formula; space group; theory; volume [Å³ per atom]
FePdGeSi; No. 4; PET-OMat-S (machine-learned potential); 13.4